Calculations on AgSnTe2 (I41/amd) with DFT (r2SCAN) yield a net magnetization of 0.00 μ_B/atom.